Calculated properties

cubic potassium hexachlorotellurate was studied in BSE on r²SCAN, where its linear dichroism in Cl K-edge XAS equals 0.00 Mb and its Bethe-Salpeter exciton binding energy Eb of the first Cl 1s absorption peak equals 2.4 eV. TmBi2O4Cl [P4/mmm] was studied in BSE on r²SCAN, where its linear dichroism in Cl K-edge XAS equals 0.08 Mb and its Bethe-Salpeter exciton binding energy Eb of the first Cl 1s absorption peak equals -2.3 eV.